Q: What does r²SCAN+rVV10 give for SrO in the rock-salt structure with Mg occupying 2 of the 16 Sr sites in the cell (single SQS, zero stress, space group Cm) (remark: not checked against measurements)?
A: The avg. bond distance for Mg is 2.140 Å, the smallest nearest-neighbor distance around Mg is 2.048 Å, the ECoN(Mg) is 3.6, the largest magnesium shift from the ideal position is 0.52 Å, the avg. bond distance for Sr is 2.544 Å and the smallest nearest-neighbor distance around Sr is 2.468 Å.